First-principles data

Within HSE06, a defect pair of zirconium on the aluminum site and titanium on the aluminum site in aluminum nitride (AlN) (charge 0, spin 1, about Cs symmetry, nucleus: Al with 4 N at 1.86 to 1.89 Å, 5.46 Å from the atom with the most spin, mean of 2 alike) (remark: the ground state is unsure) is found to have an e²qQ/h of ²⁷Al of -2.07 MHz, an electric field gradient asymmetry parameter of 0.73, a Voronoi atomic spin population ρ of 0.004 electrons, a s-projected spin magnetization within the atom's PAW sphere of 0.001 electrons and a p-orbital spin population in the atom's PAW sphere of 0.002 electrons. Au on Al's site in alpha-Al2O3 (R-3c) (charge -1, spin 1/2, about C1 symmetry, nucleus: Al with 6 O at 1.84 to 2.01 Å, 2.86 Å from the atom with the most spin) was studied in PBEsol on HSE06 geometries, where its e²qQ/h of ²⁷Al equals 1.70 MHz and its Voronoi atomic spin population ρ equals -0.001 electrons.